Mg3Cu3Ag2 (C222) by PET-OMAD-S (machine-learned potential) -> formation energy from the elements -0.1 eV/atom
Pb₃SiGe₂Cl₁₈ (R32) by r2SCAN+D3(BJ) (remark: doubtful: it includes the strain energy of another functional's geometry) -> formation energy from the elements -1.1 eV/atom
Ti2HfCN2 (P-3m1) by SevenNet-l3i5 (machine-learned potential) -> formation energy from the elements -1.5 eV/atom
Ag₂CuSn (P2₁/m) by DFT (r2SCAN) -> formation energy from the elements 0.1 eV/atom
CdZnAl4O8 (F-43m) by MACE-MPA-0 (machine-learned potential) -> formation energy from the elements -2.7 eV/atom
Pd2AsP3 (P1) by WC (remark: doubtful: it includes the strain energy of another functional's geometry) -> formation energy from the elements -0.4 eV/atom
Co₂GeSi (P2₁) by DFT (r2SCAN) (remark: doubtful: it includes the strain energy of another functional's geometry) -> formation energy from the elements -0.3 eV/atom
Zr₄TeS₃Se₄, freestanding sheet by PET-MAD-S 1.6 (machine-learned potential) -> formation energy from the elements -1.6 eV/atom
Ta₃NbO₁₀ (Pm) by DFT (PBEsol) -> formation energy from the elements -2.8 eV/atom
InAlSbBi (R3m) by DFT (PBE) -> formation energy from the elements -0.1 eV/atom
PdZrWS₆ (Cm) by PBE+D3(BJ) -> formation energy from the elements -0.9 eV/atom
GaN (gallium(III) nitride) by DFT (LDA) (remark: doubtful: it includes the strain energy of another functional's geometry) -> formation energy from the elements -0.7 eV/atom; vs experiment: formation enthalpy = -160 kJ/mol
MnS₂ (manganese disulfide) (P1̄), freestanding sheet, 1-layer slab by r2SCAN+D3(BJ) -> formation energy from the elements -0.5 eV/atom
Ag12In2GaSn (I4/mmm) by DFT (PBE) (remark: doubtful: it includes the strain energy of another functional's geometry) -> formation energy from the elements 0.0 eV/atom
HfSnO₄ (P2₁/m) by revTPSS (remark: doubtful: it includes the strain energy of another functional's geometry) -> formation energy from the elements -2.5 eV/atom
Sn₃Si₃N₈ (Pm) by PET-OMAD-S (machine-learned potential) -> formation energy from the elements -0.4 eV/atom